First-principles data

HSE06+D3 predicts that Li2H6PtO6 (P-3, trigonal) ((0001)-plane biaxial strain: -2.25%) has a softest optical mode frequency at q = 0 (negative if unstable) of 162.4 cm^-1. hybrid DFT (HSE06) predicts that B4P2AsSb (P-4m2, tetragonal) has an elastic stiffness coefficient c13 of 71.66 GPa, an elastic stiffness coefficient c33 of 302.6 GPa, an elastic stiffness coefficient c44 of 155.2 GPa, an isotropic Poisson ratio (VRH) of 0.145, a hardness (Vickers, empirical estimate) of 20.75 GPa and an isotropic aggregate VP of 8.437 km/s. DFT-PBEsol gives the V-Rh-Sn compound VRhSn (F-43m, cubic) a softest optical mode frequency at q = 0 (negative if unstable) of 200.2 cm^-1, a directionally averaged lattice thermal conductivity κL at 300 K of 12.89 W/m·K and an isotropic average of the lattice thermal conductivity tensor at 300 K in the absence of isotopic disorder of 13.36 W/m·K. hybrid DFT (HSE06) predicts that β-MoB (Cmcm, orthorhombic) ((100)-plane biaxial strain: +1.2%) (remark: without LO-TO splitting) has a maximum zone-center phonon frequency (no LO-TO splitting) of 665 cm^-1. Stillinger-Weber (force field) predicts that Hg2SSe (P63mc) has a softest optical mode frequency at q = 0 (negative if unstable) of 32.80 cm^-1. PET-OMAD-S (machine-learned potential) predicts that MgZnSi2Sb4 (I-4) has a formation energy of 0.02 eV/atom. r2SCAN+D3(BJ) gives ordered Si0.5Ge0.5O2 (Cc, monoclinic) ((001)-plane biaxial strain: +1.6%) a computed energy gap of 5.34 eV. hybrid DFT (HSE06) gives the Cr-Al compound CrAl4 (Im-3m, cubic) (remark: doubtful: the gap is so narrow that the bands may be inverted) an effective mass of electrons of 0.09 m0. DFT (r2SCAN) predicts that HgGa4Sb4Te (R3m, rhombohedral) (uniaxial strain ∥ [11-20]: +2%, transverse dimensions constant) has a total energy per atom referenced to zero strain of 3.266 meV per atom and a uniaxial stress (+ tensile, − compressive) of 1.699 GPa. DFT (r2SCAN) gives sodium lithium tantalum sulfide (Na2LiTaS4) (P-42m, tetragonal) a softest optical mode frequency at q = 0 (negative if unstable) of 42.99 cm^-1, an average electronic part of the relative permittivity of 2.417, a static refractive index n(0) averaged over directions of 1.555 and a Δn (ne − no) of 0.079. DFT-PBEsol gives BaZnOSe (P63mc) a Debye temperature (elastic) of 251.2 K. AM05 predicts that Ta4CN (I-4m2, tetragonal) has a density of states N(E) averaged over approximately EF ± 0.2 eV of 0.750 states/eV per atom. DFT-PBEsol predicts that zinc lanthanum sulfide (Zn2LaS3) (P-3m1, trigonal) has a softest optical mode frequency at q = 0 (negative if unstable) of 44.22 cm^-1. DFT-PBEsol predicts that K2MgGeSe4 (I-42m, tetragonal) (remark: without LO-TO splitting) has a maximum zone-center phonon frequency (no LO-TO splitting) of 305 cm^-1. DFT (LDA) gives lithium mercury bromide (Li2HgBr4) (P-42m, tetragonal) a computed energy gap of 1.96 eV. PET-OMat-S (machine-learned potential) gives La2Mn2O3S2 (I4/mmm, tetragonal) (remark: not the ground state) a softest optical mode frequency at q = 0 (negative if unstable) of 21.99 cm^-1. r2SCAN+rVV10 gives HfMoS3Te (P3m1, trigonal) a formation energy of -1.12 eV/atom. HSE03 predicts that Hf4N (Pm-3m) (-2.25% uniaxial strain along [001]) (remark: without LO-TO splitting) has a maximum zone-center phonon frequency (no LO-TO splitting) of 529 cm^-1. DFT (r2SCAN) predicts that Ga3Al2P2Sb3 (R3m, rhombohedral) (+2.25% shear, axes [11-20] and [1-100]) has a computed energy gap of 0.35 eV. As measured, unstrained In2Te3 (α, F-43m) has a band gap of 1.1 eV (298 K). HSEsol gives Bi2Te3-type In2Te3 (R-3m, rhombohedral) (uniaxial strain ∥ [0001]: +2.4%, transverse dimensions constant) a computed energy gap of 0.00 eV. hybrid DFT (HSE06) predicts that CaLaCoCu (Amm2) has an atomic volume of 22.9 Å³ per atom. DFT (r2SCAN) gives CaGeN (P4/nmm) (+1% uniaxial strain along [001]) a density of states N(E) averaged over approximately EF ± 0.2 eV of 0.166 states/eV per atom, a total energy per atom referenced to zero strain of 1.331 meV per atom and a uniaxial stress (+ tensile, − compressive) of 2.633 GPa. MACE-MPA-0 (machine-learned potential) predicts that A15 Fe (Pm-3n) (-1.2% biaxial strain in the (001) plane) has a softest optical mode frequency at q = 0 (negative if unstable) of 127.8 cm^-1. DFT-PBEsol predicts that B2 CoHf (Pm-3m) has a density of states N(E) averaged over approximately EF ± 0.4 eV of 0.976 states/eV per atom, an electron spin polarization in an energy window around EF of -5.83 %, a maximum phonon frequency at Γ (simulation cell) of 175.4 cm^-1 and a maximum local spin moment of 0.515 μB.